We ran GGA-PBEsol on InAlS3 in P6_3/mmc (+0.5% axial strain in the [11-20] direction) and found that its energy relative to the unstrained cell is 0.092 meV/atom and its uniaxial stress, positive in tension is 0.298 GPa.
We ran rigid-ion Morse (force field) on BaSrTi2O6 in Fm-3m (biaxially strained by +0.5% in the (001) plane) and found that its energy relative to the unstrained cell is 0.439 meV/atom and its mean in-plane stress, positive in tension is 1.121 GPa.
When 4H-SiC (-0.5% axial strain in the [0001] direction) is calculated with GGA-PBEsol, the energy relative to the unstrained cell is 0.473 meV/atom and the uniaxial stress, positive in tension is -2.695 GPa.
We ran EAM (force field) on PtNiAgCu5 in Pmm2 (-0.75% uniaxial strain along [001]) and found that its energy relative to the unstrained cell is 0.124 meV/atom and its uniaxial stress, positive in tension is -0.408 GPa.
When ZrTi3O8 in Cm (+1.5% biaxial strain in the (010) plane) is calculated with GGA-PBEsol, the energy relative to the unstrained cell is 4.235 meV/atom and the mean in-plane stress, positive in tension is 3.872 GPa.
We ran GGA-PBE on rock-salt MgSe in Fm-3m ((111) plane strained biaxially by +2.4%, remaining dimensions unchanged) and found that its energy relative to the unstrained cell is 10.43 meV/atom and its mean in-plane stress, positive in tension is 3.240 GPa.
We ran PET-OMat-S (machine-learned potential) on In3GaAsSb3 in Pmm2 (+0.8% axial strain in the [010] direction) and found that its energy relative to the unstrained cell is 0.383 meV/atom and its uniaxial stress, positive in tension is 0.467 GPa.
When In2GaAl3N6 in Cm (+1.5% biaxial strain in the (001) plane, other dimensions held) is calculated with GGA-PBE, the energy relative to the unstrained cell is 6.267 meV/atom and the mean in-plane stress, positive in tension is 5.332 GPa.